| formula | symmetry | system | functional | result |
|---|---|---|---|---|
| LaWO5 | P-1 | - | r2SCAN+rVV10 | density 7.42 g cm⁻³; E_hull (compound itself excluded from the hull) 97 meV/atom; atomisation energy per atom 6.60 eV/atom |
| ThNI | Pnma | - | vdW-DF-cx | E_form -1.54 eV/atom |
| Y2MnBBi | Cm | - | r2SCAN+rVV10 | E_form -0.59 eV/atom |
| AsTeCl | R3m | - | hybrid DFT (HSE06) | computed energy gap 1.75 eV |
| Ni2GeS4 | Pnma | - | r2SCAN+rVV10 | magnetic moment 0.00 μB/atom |
| NiInO3 | Cmcm | - | r2SCAN+U | G-modulus 71 GPa; elastic modulus (E) 187 GPa |
| ZrWTe4 | C2/m | spin-paired calculation | r2SCAN+rVV10 | cell volume per atom 28.7 Å^3/atom |
| WAl2As4 | P63/mmc | - | r2SCAN+rVV10 | density 6.00 g cm⁻³; E_hull (compound itself excluded from the hull) 259 meV/atom; atomisation energy per atom 4.15 eV/atom; DOS at E_F 0.03 per eV per atom |